Simulation summary

crystal & system & method & remark & result \\
\hline
an O vacancy in amorphous In-Ga-Sn oxide (In:Ga:Sn = 4:1:1) & mean over sites & r²SCAN & a learned potential made the glass; probably too shallow; leaves out levels buried in the valence band, so may be too shallow; some of its traps are shallow in r2SCAN, and may ionise in a larger cell & occupied defect Kohn–Sham eigenvalue relative to the CBM, charge 0 -0.43 eV \\
one H sitting in an O vacancy of amorphous In-Ge oxide having In:Ge = 5:1 & averaged over sites & HISS & a learned potential made the glass; not checked against measurements; leaves out levels buried in the valence band, so may be too shallow; some of its traps are shallow in r2SCAN, and may ionise in a larger cell & occupied defect Kohn–Sham eigenvalue relative to the CBM, charge -1 -1.17 eV \\